First-principles data

Li2PbGeS4 (space group I-42m), (101) surface by r2SCAN => surface energy 0.34 J/m²
rhombohedral Tl6TeO12 (space group R-3) by r2SCAN => bulk modulus 137 GPa